First-principles data

a free-standing (011) film of 8 cation layers cut from monoclinic (P21/c) HfO2, with 3 × (O replaced by NH) on each face per 37 Å² cell; LDA on r2SCAN+rVV10 geometries (remark: not checked against measurements); surface energy (mean of both faces, relative to the crystal and free NH3 and H2O at 0 K) 2.92 J/m²; energy relative to the bulk monoclinic (P21/c) phase and free NH3 and H2O at 0 K 847.8 meV per cation; energy change from the bare film (per O replaced by NH, taking up NH3 and giving off H2O, negative if favorable) 0.840 eV
substitutional H on the O site in the TaN(001)/m-HfO2(001)/TaN(001) metal–insulator–metal stack, 2.3 Å from the outermost atomic plane of the electrode at interface 1, coordinated by 2 Hf and 1 Ta, 7.5×10¹³ cm⁻²; r2SCAN (remark: one site in one model; the defect moves or rebonds away from this site; includes a wider rearrangement of the stack; another form of the defect shifts it differently; only its sign was checked against measurements); shift of the electron barrier (positive if the effective work function rises) -0.19 eV
OH-terminated amorphous SiO2 (4.1 OH nm⁻²), reaction O-H* + Hf(OiPr)4 → O-Hf(OiPr)3* + iPrOH (Hf(OiPr)4 = tetraisopropoxohafnium) at a full inhibitor layer of bis(dimethylamino)dimethylsilane (bound by SiMe2(NMe2)2 + H* → SiC4H12N* + C2H7N; 2.1 per nm²), 1.45 nm² slab cell, gas phase at 10 Pa; transition-state theory on optB88-vdW//r2SCAN+rVV10 (remark: not checked against measurements; an unconfirmed saddle; one patch of a glass that a learned potential made; the separated products may be too high; the slab has a lower form; with estimated vibrations); log10 of the net rate per site in s⁻¹, ignoring competing reactions (150 °C) 1.3; log10 of the net rate per site in s⁻¹, ignoring competing reactions (250 °C) 0.1; log10 of the net rate per site in s⁻¹, ignoring competing reactions (350 °C) -0.7
gaseous WO2H(OiPr), name: hydrido(isopropoxo)dioxotungsten; B2GP-PLYP-D3(BJ)//ωB97X-D3(BJ) (remark: not checked against measurements; spin-contaminated); vertical ionization energy 11.26 eV
breakdown of Ru(OH)F4 already adsorbed on ruthenium (0001) into RuF4* and OH*; harmonic transition-state theory on r2SCAN+rVV10//rev-vdW-DF2 (remark: the same calculation in rev-vdW-DF2 missed its lab check on barriers); log10 of the forward rate constant in s⁻¹ (200 °C) 9.0; log10 of the forward rate constant in s⁻¹ (300 °C) 9.7; log10 of the forward rate constant in s⁻¹ (400 °C) 10.3; log10 of the backward rate constant in s⁻¹ (300 °C, per site at unit coverages) 6.9
OSG (SiCOH) with one methyl group per three Si atoms (modeled as Si30C10O55H30), one H2 molecule; r2SCAN on r2SCAN+rVV10 geometries (remark: not checked against measurements; the glass is a bond-switching model); solution energy at the lowest site (from the free gas, negative if bound, median over 5 cells) -0.04 eV
amorphous InGaZnO4, O atom (neighbours Ga at 1.85 Å (which has 4 O), Zn at 2.05 Å (4 O), Zn at 2.13 Å (5 O), In at 2.15 Å (5 O); 3.01 Å from the defect) at an O vacancy (charge 0; the missing O was bonded to 1 In, 1 Ga and 1 Zn; nearest metals Ga at 1.8 Å, In at 2.1 Å, Zn at 2.4 Å, Ga at 2.8 Å and Ga at 3.2 Å), 1 eV broadening, energy scale calibrated to ZnO's measured peak; LAK with a full core hole on r2SCAN geometries (remark: such values missed their lab check; a learned potential made the glass; it may ionize in a larger cell); onset of the O K-edge absorption (where the cross-section reaches 0.25 Mb) 532.45 eV; centroid of the O K-edge absorption (over 528 to 548 eV) 538.59 eV; peak energy of the O K-edge absorption (1st of 5 peaks) 534.0 eV; peak energy of the O K-edge absorption (2nd of 5 peaks) 535.4 eV; peak energy of the O K-edge absorption (3rd of 5 peaks) 538.1 eV; peak energy of the O K-edge absorption (4th of 5 peaks) 541.3 eV
In2O3 (Ia-3) with Lu on 6.25% of the In sites (1.9×10²¹ cm⁻³), periodic array of neutral dopants, site beside 6 O, at the undoped r2SCAN lattice, site symmetry 2, no spin-orbit coupling; r2SCAN (remark: not checked against measurements; another form is close in energy, and other methods may prefer it); band velocity relative to the undoped band's (corrected for the array's band folding, conduction band, at the level that one electron per dopant would reach) 0.99; spectral weight kept by the unfolded band (conduction band, at the level that one electron per dopant would reach) 97 %; share of the band on Lu (conduction band, at the level that one electron per dopant would reach) 1.3 %; share of the band on the replaced atom before doping (conduction band, at the level that one electron per dopant would reach) 3.4 %